Li5N [Pmmm] was studied in DFT (r2SCAN), where its density equals 0.92 g/cm3, its E_hull (compound itself excluded from the hull) equals 16 meV/atom, its cohesion energy equals 2.39 eV per atom and its total DOS at the Fermi energy equals 0.16 per eV per atom.